RPBE gives a Si dangling bond (backed by three Si) near the interface of SiO2 on Si(001) (model 3) (0.8 Å into the Si from interface 2, total charge 0, reaction: Si• + HCl → Si-Cl + H) (remark: one path at one site in one model; may include a change elsewhere in the stack; not checked against measurements) a reaction energy at infinite separation of reactants and products of 1.78 eV.
r²SCAN+rVV10 gives a near-interface N dangling bond with mixed back bonds (two Al, one Ga) for Si3N4 on polar-oriented Al0.25Ga0.75N (0.8 Å into the Al0.25Ga0.75N from interface 2, the N face, (000-1), of Al0.25Ga0.75N against Si3N4, total charge 0, reaction: N• + H2 → N-H + H) (remark: one path at one site in one model; not checked against measurements) a reaction energy at infinite separation of reactants and products of -0.11 eV.
r²SCAN+rVV10 gives a Si dangling bond (backed by two Si and one O) near the interface of HfO2 on Si(001) (0.6 Å into the Si from interface 2, the lower (001) face of Si against HfO2, total charge 0, reaction: Si• + HCl → Si-Cl + H) (remark: one path at one site in one model; not checked against measurements) a reaction energy at infinite separation of reactants and products of 0.13 eV.
LC-ωPBE gives a Ge DB (Ge_2Si back-bonded) near SiO2/relaxed Si0.25Ge0.75(001) (0.5 Å into the Si0.25Ge0.75 from interface 2, total charge 0, reaction: Ge• + H2 → Ge-H + H) (remark: one path at one site in one model; the same calculation in HSE06 missed its lab check) a reaction energy at infinite separation of reactants and products of 1.10 eV.
DFT-r2SCAN gives a Si dangling bond (backed by three Si, a centre of the Pb family) near the interface of SiO2 on fully strained Si0.75Ge0.25(110) (a_∥ = a_Si) (0.9 Å into the Si0.75Ge0.25 from interface 1, total charge 0, reaction: Si• + HCl → Si-Cl + H) (remark: one path at one site in one model; not checked against measurements) a reaction energy at infinite separation of reactants and products of 0.72 eV.
HISS gives Si dangling bond with two Si and one O back bonds near the interface of Si(001) with a Hf0.5Zr0.5O2/SiO2 stack (0.6 Å into the Si from interface 1, the upper (001) face of Si against SiO2, total charge 0, reaction: Si• + H2 → Si-H + H) (remark: one path at one site in one model; the same calculation in HSE06 missed its lab check) a reaction energy at infinite separation of reactants and products of 0.93 eV.
HISS gives an unsaturated bond on a Si atom bonded to three N atoms, close to the interface of Si3N4 on the polar faces of GaN (1.0 Å into the amorphous Si3N4 from interface 2, the N face, (000-1), of GaN against Si3N4, total charge 0, reaction: Si• + HF → Si-F + H) (remark: one path at one site in one model; not checked against measurements) a reaction energy at infinite separation of reactants and products of -0.83 eV.
LC-ωPBE gives a Si dangling bond backed by two Si and one Ge near the interface of the HfO2/SiO2 stack on Si0.5Ge0.5(001) strained to Si (0.6 Å into the Si0.5Ge0.5 from interface 4, the lower (001) face of Si0.5Ge0.5 against SiO2, total charge 0, reaction: Si• + H2 → Si-H + H) (remark: one path at one site in one model; the same calculation in HSE06 missed its lab check) a reaction energy at infinite separation of reactants and products of 1.07 eV.
r²SCAN+rVV10 predicts that a Ge3≡Ge• dangling bond near the GeO2/Ge(001) interface (1.5 Å into the Ge from interface 2, total charge 0, reaction: Ge• + H2 → Ge-H + H) (remark: one path at one site in one model; not checked against measurements) has a reaction energy at infinite separation of reactants and products of 1.54 eV.
HISS gives a Ge•(Si₂Ge) dangling bond near the relaxed Si0.5Ge0.5(001)/SiO2 boundary (0.5 Å into the Si0.5Ge0.5 from interface 2, total charge 0, reaction: Ge• + HCl → Ge-Cl + H) (remark: one path at one site in one model; not checked against measurements) a reaction energy at infinite separation of reactants and products of 1.20 eV.
HISS predicts that Ge dangling-bond defect of the Ge_2O≡Ge type near the interface of SiO2 on Ge(001) (0.6 Å into the Ge from interface 1, total charge 0, reaction: Ge• + H2 → Ge-H + H) (remark: one path at one site in one model; not checked against measurements) has a reaction energy at infinite separation of reactants and products of 1.28 eV.
r²SCAN+rVV10 predicts that an As dangling bond (backed by two Ga and one Al) near the interface of Al2O3 on As-terminated GaAs(001) (1.0 Å into the GaAs from interface 2, the lower As-terminated (001) face of GaAs against Al2O3, total charge 0, reaction: As-H + HF → As-F + H2) (remark: one path at one site in one model; an end point may not be fully relaxed; not checked against measurements) has a reaction energy at infinite separation of reactants and products of -0.55 eV.